Calculated properties

Mo on a lattice site in Ge (neutral charge state, spin magnetic moment 2 μ_B) was studied in HSE06 hybrid DFT (remark: from a small supercell, whose images affect the defect strongly), where its Mo–Ge interatomic distance (4 closest Ge neighbours) equals 2.50 Å and its k_stretch(Mo–Ge) for the 4 nearest Ge atoms equals 8.8 eV/Å².